Calculated properties

## Y₁₂SiGeTe₆Se₄ (#12)
LDA results
remark: doubtful: it includes the strain energy of another functional's geometry
energy of mixing from Y6SiTe3Se2 and Y6GeTe3Se2 in the C2/m structure: 0.035 meV/atom